Simulation summary

a free-standing (001) film of 6 cation layers cut from tetragonal (P42/nmc) HfO2 (indexed on a 3.6 × 3.6 × 5.2 Å cell, with 2 × (O added as a peroxide) on each face per 25 Å² cell) was studied in r2SCAN+rVV10 (remark: not checked against measurements; it may have no barrier to the lower form; only metastable), where its avg. O bond length (O CN = 3, higher-E_vac side) equals 2.10 Å, its ⟨q_Bader⟩ of O bound to 3 cations at the higher-E_vac surface equals -1.32 e, its avg. O bond length (O CN = 4, higher-E_vac side) equals 2.23 Å, its ⟨q_Bader⟩ of O bound to 4 cations at the higher-E_vac surface equals -1.33 e, its mean bond length of peroxide O bound to 1 cation (at the face with the higher vacuum level) equals 2.01 Å and its mean Bader charge of peroxide O bound to 1 cation (at the face with the higher vacuum level) equals -0.48 e.